DFT results

Task: estimate the transition-state theory on optB88-vdW//r2SCAN+rVV10 (no better than guessing on published processes) result for the initial uptake of tricarbonyl(trimethylenemethane)ruthenium after the inhibitor 3-hexyne (100 Pa; a layer with a one-molecule gap in each cell wherever it stays) on bare Ru(0001) versus hydroxylated monoclinic ZrO2(-111), with 4.5 bridging OH per nm² (precursor at 10 Pa) (remark: r2SCAN+rVV10 missed its lab check on sticking probabilities; first steps on ideal surfaces, not a film's selectivity; the limits are for a further step that takes 1 s or no time; this approach missed its lab check on selectivity; uptake on Ru(0001) is rough; uptake on ZrO2 is rough).
Answer: lower limit of log10 of the uptake rate on Ru(0001) over that on ZrO2 (150 °C) -9.2, lower limit of log10 of the uptake rate on Ru(0001) over that on ZrO2 (250 °C) -7.5, lower limit of log10 of the uptake rate on Ru(0001) over that on ZrO2 (350 °C) -6.3, upper limit of log10 of the uptake rate on Ru(0001) over that on ZrO2 (150 °C) -5.2, upper limit of log10 of the uptake rate on Ru(0001) over that on ZrO2 (250 °C) -1.8 and upper limit of log10 of the uptake rate on Ru(0001) over that on ZrO2 (350 °C) -1.3